Calculated properties

ruarsite (RuAsS) (space group P21/c) / HSE06+D3 / volume: 15.4 Å³ per atom
orthorhombic Ho$_2$Rh$_3$Sn$_5$ (space group Cmc2$_1$, No. 36) / r2SCAN meta-GGA / volume: 20.8 Å³ per atom
K2Zn3SiAs4 (space group Ibam) / r2SCAN meta-GGA / volume: 23.4 Å³ per atom
Sc5Ru3 (space group P63/mcm) / r2SCAN meta-GGA / volume: 18.8 Å³ per atom
hexagonal BaPb$_3$O$_4$ (space group P-62c, No. 190) / HSE06 hybrid DFT / volume: 21.3 Å³ per atom
orthorhombic LiMn$_2$O(PO$_4$)$_2$ (space group Pnma, No. 62) / r²SCAN+U / volume: 11.4 Å³ per atom
triclinic ordered Ba$_{0.5}$Ca$_{1.5}$LaSbO$_6$ (space group P1, No. 1) / r²SCANh / volume: 14.1 Å³ per atom
orthorhombic PTeO$_5$ (space group Pnma, No. 62) / r2SCAN meta-GGA / volume: 13.0 Å³ per atom